DFT results

amorphous multicomponent oxide with In, Ga and Zn cations in a mole ratio of 5:1:3, O atom (bonded to 1 In and 2 Ga; 3.36 Å from the defect) at interstitial H (charge -1; as a hydroxyl; nearest metals Zn at 2.4 Å, Zn at 2.5 Å, In at 2.7 Å, In at 3.0 Å and Zn at 3.1 Å); r2SCAN (remark: such values missed their lab check; a learned potential made the glass; it may ionize in a larger cell; metals trap two of the electrons, and in HSE06 such forms are almost never as stable as charge +1); quadrupole coupling C_Q of ¹⁷O: 4.45 MHz; field-gradient asymmetry η: 0.89
amorphous multicomponent oxide with In, Ga and Zn cations in a mole ratio of 1:3:2, O atom (bonded to 3 Ga; 3.63 Å from the defect) at interstitial H (charge -1; as a hydroxyl; nearest metals Zn at 2.4 Å, Ga at 2.4 Å, In at 2.7 Å, Zn at 2.8 Å and Zn at 2.8 Å); HSE06 on r2SCAN geometries (remark: such values missed their lab check; a learned potential made the glass; metals trap two of the electrons, and in HSE06 such forms are almost never as stable as charge +1); quadrupole coupling C_Q of ¹⁷O: 5.06 MHz
amorphous indium zinc oxide with an atomic In:Zn ratio of 5:1, O atom (bonded to 3 In and 1 Zn; 3.63 Å from the defect) at an O vacancy (charge 0; the missing O was bonded to 2 In and 2 Zn; nearest metals In at 1.6 Å, Zn at 1.9 Å, In at 2.2 Å, Zn at 2.7 Å and In at 3.8 Å); HSE06 on r2SCAN geometries (remark: such values missed their lab check; a learned potential made the glass; it may ionize in a larger cell); quadrupole coupling C_Q of ¹⁷O: 1.57 MHz
amorphous gallium zinc oxide with an atomic Ga:Zn ratio of 2:1, O atom (bonded to 2 Ga and 1 Zn; 3.16 Å from the defect) at an O vacancy holding two H (charge +2; as one H on metal and a hydroxyl; the missing O was bonded to 2 Ga and 2 Zn; nearest metals Ga at 1.9 Å, Zn at 1.9 Å, Ga at 2.4 Å, Zn at 2.5 Å and Zn at 3.3 Å); HSE06 on r2SCAN geometries (remark: such values missed their lab check; a learned potential made the glass); quadrupole coupling C_Q of ¹⁷O: 5.29 MHz
amorphous multicomponent oxide with In, Ga and Zn cations in a mole ratio of 2:3:1, O atom (bonded to 1 In, 2 Ga and 1 Zn at 1.88 to 2.33 Å), quenched, defect-free, sample ID 6; HSE06 on r2SCAN geometries (remark: such values missed their lab check; a learned potential made the glass); quadrupole coupling C_Q of ¹⁷O: 4.19 MHz
amorphous indium zinc oxide with an atomic In:Zn ratio of 1:2, O atom (bonded to 4 Zn; 3.95 Å from the defect) at interstitial H (charge -1; as a hydroxyl; nearest metals Zn at 2.5 Å, Zn at 2.5 Å, In at 2.7 Å, In at 2.9 Å and Zn at 3.0 Å); LAK on r2SCAN geometries (remark: such values missed their lab check; a learned potential made the glass; it may ionize in a larger cell; metals trap two of the electrons, and in HSE06 such forms are almost never as stable as charge +1; includes a lasting rearrangement of the glass); quadrupole coupling C_Q of ¹⁷O: 1.55 MHz
amorphous In-Zn oxide (In:Zn = 1:1), O atom (bonded to 2 In and 2 Zn; 2.65 Å from the defect) at an O vacancy with one H 3.4 Å away (charge -1; as H on metal; the missing O was bonded to 3 In and 1 Zn; the metals nearest to the vacant site are Zn at 1.6 Å, In at 1.9 Å, In at 1.9 Å, In at 2.8 Å and In at 3.4 Å); LAK on r2SCAN geometries (remark: such values missed their lab check; a learned potential made the glass; it may ionize in a larger cell; metals trap two of the electrons, and in HSE06 such forms are almost never as stable as charge +1); quadrupole coupling C_Q of ¹⁷O: 1.89 MHz
amorphous multicomponent oxide with In, Ga and Zn cations in a mole ratio of 1:2:1, O atom (bonded to 1 In, 1 Ga and 2 Zn; 3.02 Å from the defect) at interstitial H (charge +1; as a hydroxyl; nearest metals In at 2.6 Å, Zn at 2.7 Å, In at 2.8 Å, Zn at 2.9 Å and In at 3.0 Å); HSE06 on r2SCAN geometries (remark: such values missed their lab check; a learned potential made the glass); quadrupole coupling C_Q of ¹⁷O: 3.61 MHz
amorphous multicomponent oxide with In, Ga and Zn cations in a mole ratio of 2:1:3, O atom (bonded to 1 In and 3 Zn; 2.76 Å from the defect) at two interstitial H from a split H2 (charge 0; as one H on metal and a hydroxyl; the metals nearest to either H are Zn at 1.7 Å, Zn at 1.8 Å, Zn at 2.2 Å, In at 2.6 Å and In at 2.8 Å); HSE06 on r2SCAN geometries (remark: such values missed their lab check; a learned potential made the glass); quadrupole coupling C_Q of ¹⁷O: -2.16 MHz
amorphous multicomponent oxide with In, Ga and Zn cations in a mole ratio of 1:1:2, O atom (bonded to 2 In and 1 Ga; 3.91 Å from the defect) at interstitial H (charge -1; as a hydroxyl; nearest metals Ga at 2.3 Å, Zn at 2.4 Å, In at 3.0 Å, Ga at 3.1 Å and In at 3.1 Å); r2SCAN (remark: such values missed their lab check; a learned potential made the glass; it may ionize in a larger cell; metals trap two of the electrons, and in HSE06 such forms are almost never as stable as charge +1); quadrupole coupling C_Q of ¹⁷O: 5.70 MHz; field-gradient asymmetry η: 0.64
amorphous InGaZnO4 (cooled at 3 K/ps), O atom (bonded to 2 Ga and 1 Zn; 3.09 Å from the defect) at an O vacancy with one H 2.2 Å away (charge -1; as H on metal; the missing O was bonded to 2 Ga and 1 Zn; the metals nearest to the vacant site are Ga at 1.6 Å, Ga at 1.6 Å, Zn at 2.1 Å, Ga at 3.2 Å and Zn at 3.4 Å); r2SCAN (remark: such values missed their lab check; a learned potential made the glass; metals trap two of the electrons, and in HSE06 such forms are almost never as stable as charge +1); quadrupole coupling C_Q of ¹⁷O: 5.01 MHz; field-gradient asymmetry η: 0.58
amorphous gallium zinc oxide with an atomic Ga:Zn ratio of 1:1, O atom (bonded to 1 Ga and 2 Zn; 2.93 Å from the defect) at an O vacancy holding two H (charge +2; as one H on metal and a hydroxyl; the missing O was bonded to 1 Ga and 2 Zn; nearest metals Ga at 1.7 Å, Zn at 2.1 Å, Zn at 2.1 Å, Zn at 2.9 Å and Zn at 3.8 Å); LAK on r2SCAN geometries (remark: such values missed their lab check; a learned potential made the glass); quadrupole coupling C_Q of ¹⁷O: 4.43 MHz
amorphous multicomponent oxide with In, Ga and Zn cations in a mole ratio of 2:1:2, O atom (bonded to 3 In and 1 Zn; 3.42 Å from the defect) at an O vacancy (charge +2; the missing O was bonded to 2 In and 1 Ga; nearest metals Ga at 2.0 Å, In at 2.2 Å, In at 2.5 Å, Ga at 3.3 Å and Zn at 3.6 Å); r2SCAN (remark: such values missed their lab check; a learned potential made the glass; includes a lasting rearrangement of the glass); quadrupole coupling C_Q of ¹⁷O: -1.29 MHz; field-gradient asymmetry η: 0.89
amorphous indium gallium oxide with an atomic In:Ga ratio of 1:1, O atom (bonded to 2 In and 1 Ga at 1.82 to 2.11 Å), quenched, defect-free, sample ID 7; r2SCAN (remark: such values missed their lab check; a learned potential made the glass); quadrupole coupling C_Q of ¹⁷O: 5.67 MHz; field-gradient asymmetry η: 0.47
amorphous In-Ga-Zn oxide (In:Ga:Zn = 4:1:1), O atom (bonded to 4 In; 3.04 Å from the defect) at an O vacancy (charge 0; the missing O was bonded to 4 In; nearest metals In at 1.8 Å, In at 2.1 Å, In at 2.2 Å, In at 2.8 Å and In at 3.5 Å); HSE06 on r2SCAN geometries (remark: such values missed their lab check; a learned potential made the glass; includes a lasting rearrangement of the glass); quadrupole coupling C_Q of ¹⁷O: 2.03 MHz
amorphous multicomponent oxide with In, Ga and Zn cations in a mole ratio of 3:1:2, O atom (bonded to 2 Ga and 1 Zn; 3.29 Å from the defect) at an O vacancy with one H 2.8 Å away (charge -1; as H on metal; the missing O was bonded to 1 In, 1 Ga and 2 Zn; the metals nearest to the vacant site are Ga at 1.5 Å, In at 1.8 Å, Zn at 2.7 Å, Zn at 2.9 Å and Zn at 3.0 Å); LAK on r2SCAN geometries (remark: such values missed their lab check; a learned potential made the glass; it may ionize in a larger cell; metals trap two of the electrons, and in HSE06 such forms are almost never as stable as charge +1); quadrupole coupling C_Q of ¹⁷O: 5.10 MHz